DFT (r2SCAN) predicts that tetragonal TiZn₂Ge (P4/mmm, tetragonal) has an enthalpy of formation of -0.31 eV/atom.
DFT (r2SCAN) predicts that tetragonal indium monoxide (I4/mmm, tetragonal) (-1% biaxial strain in the (001) plane) has a calculated lowest direct bandgap of 1.210 eV.
DFT-PBEsol predicts that hexagonal TiNiP (P6̄m2, hexagonal) has a softest optical mode frequency at q = 0 (negative if unstable) of 128.6 cm-1.
DFT (r2SCAN) predicts that tetragonal GaAl₄N₅ (I4/m, tetragonal) (at 16 GPa) has a calculated band gap of 4.58 eV.
DFT (r2SCAN) predicts that cubic ZrNi₄Au (F4̄3m, cubic) has an enthalpy of formation of -0.43 eV/atom.
hybrid DFT (HSE06) predicts that rhombohedral Sc₂PbHfO₆ (R3, rhombohedral) has an effective mass of electrons of 0.97 m0.
HISS gives inverse spinel Cd2SnO4 (Imma) a calculated band gap of 2.78 eV.
hybrid DFT (HSE06) predicts that monoclinic Cu₂ZnSiS₂Te₂ (C2, monoclinic) has a calculated band gap of 1.80 eV.
PET-MAD-S 1.6 (machine-learned potential) predicts that cubic CaLaCuGa (F4̄3m, cubic) (remark: without LO-TO splitting) has a highest phonon wavenumber at q = 0 (without LO–TO splitting) of 173 cm-1.
DFT (r2SCAN) gives LaScTa2O8 (C2) (-1% biaxial strain in the (100) plane) a softest optical mode frequency at q = 0 (negative if unstable) of 84.72 cm-1, a mean electronic dielectric constant ε∞ of 4.669 and a n∞ (orientational average) of 2.161.
rSCAN predicts that cubic Cd₄LaY (F4̄3m, cubic) (on the lattice of Mg4LaY) has a DOS near EF (about ±0.2 eV) of 0.846 states/eV per atom.
PBEsol+DMFT predicts that inverse perovskite Ti₃InN has a largest local d moment surviving at long times in the paramagnet of 0.270 μ_B, a maximum instantaneous local moment of a d shell of 1.624 μ_B and a quasiparticle mass enhancement 1/Z of 1.345.